{"compound": "Al3Ge2O14SbSr3", "space_group": "P321, #150", "system": "temperature: 1000, phases: crystal", "method": "r2SCAN", "mean atomic volume of the crystalline phase from first-principles MD at 1000 K [Å^3/atom]": 13.48}